Computed values

| compound | space group | theory | energy above hull [meV/atom] | cohesive energy [eV/atom] | density [g/cm³] |
|---|---|---|---|---|---|
| CaCl₈Na₆ | Fm3̄m | DFT-r2SCAN | 5 | 3.48 | 2.14 |